Computed values

r2SCAN molecular dynamics predicts that the recoil ejection of HfCl4 from the surface of a-HfO2 with OH at 6.7 per nm², then chlorine-substituted (Cl for OH, 6.7 per nm²) (one trajectory at a recoil energy of 11.8 eV, collective outward-normal kick to HfCl4 including bridging ligands, 2 Hf-O and 4 Cl-Hf surface bonds, Hf 2.37 Å below the highest atom, 1.19 nm² cell, 0 K) (remark: a learned potential made the glass) has a Δz of HfCl4 at 20.04 fs of 0.51 Å, a Δz of HfCl4 at 44.04 fs of 1.03 Å, a Δz of HfCl4 at 74.04 fs of 1.54 Å, a Δz of HfCl4 at 110.04 fs of 2.02 Å, a Δz of HfCl4 at 158.04 fs of 2.50 Å and a Δz of HfCl4 at 227.04 fs of 3.02 Å.
r2SCAN with half a core hole gives an O atom (of a hydroxyl; neighbours Zn at 1.99 Å (which has 4 O), Zn at 2.15 Å (4 O), Zn at 2.18 Å (5 O); H at 0.997 Å; 1.0 Å from the defect) at interstitial H (charge +1; as a hydroxyl; nearest metals Zn at 2.2 Å, Zn at 2.4 Å, Zn at 2.6 Å, Zn at 2.7 Å and In at 2.8 Å) in amorphous oxide of In and Zn in the atomic ratio 1:5 (remark: such values missed their lab check; a learned potential made the glass) an O K-edge onset energy relative to that of the same atom in the defect-free cell of 2.36 eV and an O K-edge XANES centroid shift (same atom, with defect minus without) of 1.19 eV.
optB88-vdW//rev-vdW-DF2 gives (CH3)2NNH2 adsorbed on the Ir(111) surface with 1.9 preadsorbed EtCp ligands per nm² (slab cell with a surface area of 1.61 nm²) (remark: the same calculation in rev-vdW-DF2 missed its lab check on clean surfaces; the clean surface's cell may differ in width) a change in adsorption energy relative to the clean surface (positive = weaker binding) of 0.51 eV.
r2SCAN ΔSCF on r2SCAN+rVV10 geometries predicts that an O atom (in C4H10GaO3; bonded to 2 O) of the adsorbed product of the step O-GaEt2* + O3 → O-GaEt(CH2CH2-OOOH)* (earlier: GaEt3 binds at O-H and loses Et as C2H6) on α-cristobalite SiO2(101) surface with 4.9 single silanol groups per nm² (coverage = 0.61/nm2) (remark: its lab check passed, but had no case like this; the product may have lower forms; less sure, as electrons probably drifted into a level that the hole pulls down) has an O 1s binding energy (referenced to the vacuum level of the adsorbate-free surface, calibrated to one measured line) of 540.41 eV, a ΔE_B(O 1s) relative to the substrate line of 2.44 eV and an O 1s core-level shift from the substrate line (final-state part only) of -0.52 eV.
TASK on r2SCAN+rVV10 geometries predicts that a zero-bias junction of FE Hf0.5Zr0.5O2(001) (Pca2_1) with N-terminated TiN(111) on both sides (ordered-alloy film of 8 cation layers, rocksalt TiN strained to the film lattice, monodomain with sharp interfaces, P relative to cubic fluorite, 1/2 O added per outermost cation at the top interface, P directed toward the top electrode) (remark: the same calculation in HSE06 missed its lab check; an electrode reconstructed) has a conduction-band offset from the electrode Fermi level (P away from the interface) of 2.66 eV, an electron Schottky barrier height with polarization pointing toward the interface of 3.12 eV, a Schottky barrier for holes Φ_Bp (P away from the contact) of 2.68 eV and a hole Schottky barrier height with polarization pointing toward the interface of 2.22 eV.
DFT-PBEsol gives Hf0.5Zr0.5O2:(Al,H) in the polar Pca2₁ phase, 3.12% cation-site Al and 1.56% anion-site H (stress-free cell, one SQS of composition Zr16Hf15AlO63H, uniform +P to -P reversal, polar ↔ spacer layers) (remark: the same calculation in r2SCAN+rVV10 missed its lab check; another path to the same state is lower; real films switch at far lower fields) a forward-switching intrinsic E_c, from the steepest gradient of the energy–polarization path of 17.1 MV/cm and a backward intrinsic coercive field (maximum-slope estimate from the switching path) of 14.6 MV/cm.
RPBE//rev-vdW-DF2 gives the splitting of surface-bound Ta(CH3)(NH)Cl2 into surface-bound Ta(CH3)Cl2 and NH on the nitrogen-terminated (10-11) face of the epsilon phase of TaN (remark: this method puts whole depositions too far uphill) a reaction energy for separately adsorbed reactants and products of 0.18 eV.
DFT-HSE06 predicts that an Al-for-Ge substitution neighboring an O monovacancy in rutile germanium dioxide (net charge 0, spin state S = 1/2, defect symmetry ~C2v) (remark: this charge is never the stable one) has a total spin population on the Al atoms of 0.04 electrons, a total spin population on the Ge atoms of 0.53 electrons and a total spin population on the O atoms of 0.44 electrons.
optB88-vdW on rev-vdW-DF2 geometries gives an ordered monolayer of the amine C18H39N (R-NH2 → RNH2*, R = octadecyl) on bare RuAl(110) (5.32 molecules per nm², 2 per cell) (remark: not checked against measurements; r2SCAN+rVV10's magnetism here may be an artefact; noisy by about 0.05 eV) a work function of the surface without the monolayer of 4.91 eV.
G0W0@ωB97X-D3(BJ)//ωB97X-D3(BJ) predicts that gaseous GaCl(OiPr) (name: chloro(isopropoxo)gallium) (remark: not checked against measurements) has an electron binding energy of occupied level 1, numbered downward from the highest with degenerate levels taken together of 8.6 eV, an electron binding energy of occupied level 2, numbered downward from the highest with degenerate levels taken together of 10.5 eV, an electron binding energy of occupied level 3, numbered downward from the highest with degenerate levels taken together of 10.9 eV, an electron binding energy of occupied level 4, numbered downward from the highest with degenerate levels taken together of 11.5 eV, an electron binding energy of occupied level 5, numbered downward from the highest with degenerate levels taken together of 11.6 eV and an electron binding energy of occupied level 6, numbered downward from the highest with degenerate levels taken together of 11.7 eV.
HISS predicts that an interstitial H atom close to the interface between Al2O3 and 4H-SiC(0001) (interface 2, 4H-SiC(000-1) (C face) against a-Al2O3, site 0.4 Å into the Al2O3, nearest neighbours 1 C for charge +1 and 1 C for charge -1) (remark: one site in one model; shallow levels aren't counted; includes a wider rearrangement of the stack) has an equilibrium charge state for E_F = E_VBM of 4H-SiC of 1 e and a thermodynamically stable charge state with the Fermi level at the 4H-SiC CBM of -1 e.
LC-ωPBE-D3(BJ)/SMD//B3LYP-D4 with no outer waters predicts that the equilibrium [As(C2H4NO2)(OH)5]⁻ + C2H5NO2 ⇌ [AsO(C2H4NO2)2(OH)2]⁻ + 2 H2O in aqueous solution (ligand, in any protonation state: glycinate) (remark: not checked against measurements, and ωB97M-V/SMD's mean absolute error on binding constants is 9.3 log units) has a log K at 25 °C of -1.4.
r2SCAN-D4//ωB97X-D3(BJ) gives the gas-phase protolysis Ti(OH)3Cl + H2O → Ti(OH)4 + HCl (remark: the same calculation in ωB97M-V missed its lab check on transition metals' reaction enthalpies) a heat of reaction ΔH at 298 K of 33.3 kJ mol⁻¹.
LAK on r2SCAN geometries predicts that an O atom (bonded to 4 In; 3.21 Å from the defect) at an O vacancy (charge 0; the missing O was bonded to 4 In; nearest metals In at 1.9 Å, In at 2.3 Å, In at 2.6 Å, In at 2.6 Å and In at 2.8 Å) in amorphous In-Ga-Zn-O (In:Ga:Zn = 3:1:1) (remark: such values missed their lab check; a learned potential made the glass; it may ionize in a larger cell) has a ¹⁷O quadrupole coupling constant (C_Q) of 2.87 MHz.
r2SCAN+rVV10 predicts that a surface N atom (bonded to 5 Ti, and to W of the adsorbate; level with the adsorbate-free surface's top heavy atom) beside the adsorbed product of the step WF6 → WF5* + F* on clean TiN(100) slab (coverage = 0.86/nm2) (remark: the program warned about the relaxation's electronic state; the product may have lower forms) has a d_min(N–Ti) of 1.99 Å, a length of the longest nitrogen–titanium bond of 2.18 Å and a distance from surface N to the bonded W atom of the adsorbate of 2.01 Å.
RPA@PBEsol//r2SCAN+rVV10 predicts that a 6-atom Sn cluster on monolayer WS2 (unreacted with the surface) (remark: the flat form isn't level; not checked against measurements; its convergence wasn't tested) has an energy of the heaped or upright form relative to the flat-lying form of -1.20 eV.